Sb$_2$Te$_3$ (C2/m, #12) by r2SCAN+rVV10 => hole mass 38° off the ab-plane normal 0.12 mₑ, hole effective mass along the b axis 0.13 mₑ, m$_h$ at 38° to [100] 1.1 mₑ; vs observed: Sb2Te3 (R-3m): hole mass 0.14 m_e (in the basal plane, lower valence band, cyclotron mass, B parallel to c)